{"formula": "samarium nickel arsenide (SmNiAs)", "sg": "P-6m2", "xc": "DFT (r2SCAN)", "mean atomic volume [Å³ per atom]": 19.0}
{"formula": "C₅H₈CuO₅", "sg": "P2₁/c", "xc": "r2SCAN+rVV10", "intralayer electron effective mass [m_e]": 13, "electron effective mass for density of states calculations [m_e]": 11, "effective DOS N_c (T = 300 K) [cm⁻³]": 8.6e+20, "energy of the next same-spin conduction band above the lowest conduction band [eV]": 0.00, "energy distance to the bottom of the conduction band of opposite spin [eV]": 2.39, "hole effective mass [m_e]": 49}
{"formula": "lanthanum ytterbium sulfide (La₂YbS₄)", "sg": "I-42d", "xc": "r2SCAN+SOC", "spin-orbit-induced spin splitting in the valence band [meV]": 0.00, "CB spin splitting [meV]": 0.00}
{"formula": "potassium cerium sulfide (K₂CeS₃)", "sg": "C2/m", "xc": "r2SCAN+rVV10 shifted to the HSE06 gap", "computed onset energy in excess of the band gap E_g [eV]": 0.10, "E_onset (direct absorption, α = 10/μm) [eV]": 2.59, "589 nm absorption coefficient due to k-conserving transitions [per μm]": 0.00, "ideal solar conversion efficiency of a 0.5 micron thick PV cell without phonon-assisted absorption [%]": 11.8}